DFT results

Q: What does PET-OMat-S (machine-learned potential) give for the (0001) surface of Ru4Rh3 (P63/m) (6.4 Å film)?
A: The surface formation energy is 2.41 J m⁻².

Q: What does DFT-PBEsol give for K2O6ICl (Pm, No. 6) (remark: doubtful)?
A: The direction-averaged hole mass mh (harmonic mean) is 1.509 m_0.

Task: estimate the DFT-PBEsol result for Cu2Al2SSe3 (C2, No. 5).
Answer: computed widest gap in the density of states around EF 1.117 eV and computed HOMO-LUMO gap 1.117 eV

Task: estimate the vdW-DF3-opt1 result for neutral interstitial O in Hf4O (hafnium oxide) (Pm-3m, No. 221) (40-atom simulation cell).
Answer: DOS within ~0.4 eV of EF 0.710 states/eV per atom

Task: estimate the DFT-PBEsol result for In substituting for Ge (site 1 of 3) in Sn3Ge3Si10 (Cm, No. 8) (1 in every 6 substituted).
Answer: DOS within ~0.4 eV of EF 0.105 states/eV per atom

Task: estimate the DFT-PBEsol result for a (100)-oriented surface of Ba3Pd2Ga2 intermetallic (Immm, No. 71) (10.9 Å thick).
Answer: DOS within ~0.2 eV of EF 0.709 states/eV per atom

Task: estimate the DFT-r2SCAN result for In substituting for Sn (next to 2 Ge and 2 Sn) in Sn3SiGe4 (Pmm2, No. 25) (1 in every 12 substituted).
Answer: DOS within ~0.4 eV of EF 0.107 states/eV per atom

Q: What does r2SCAN-L give for a neutral Si vacancy (next to 1 Nb, 5 Si and 4 Ti) in HfTiNbSi6 (hafnium titanium niobium silicide) (Cm, No. 8) (36 atoms per supercell, pure elements as reference) (remark: doubtful: it includes the strain energy of another functional's geometry)?
A: The formation enthalpy is 1.69 eV.